DFT-HSE06 gives a (010)-oriented ScNiP surface (Pnma, #62) (slab thickness = 7.4 Å) a VBM depth below vacuum of 3.96 eV.